Simulation summary

F-terminated amorphous Al<sub>2</sub>O<sub>3</sub> (7.2 F nm⁻²), surface Al atom (bonded to F and 3 O, and to F of the adsorbate; 1.3 Å below the adsorbate-free surface's top heavy atom) beside reacted XeF2 (split into Xe (with no bond to the surface) and 2 × F (on Al)), coverage 0.90 × 10¹⁴ cm⁻² by PBEsol ΔSCF on r2SCAN+rVV10 geometries (remark: its lab check passed, but had no case like this; one small patch, and a learned potential made the glass; the surface is metastable, as it has a lower form; other products may be lower) -> aluminum 2p3/2 core-electron binding energy shift (ΔCEBE) from the same level in the substrate 0.34 eV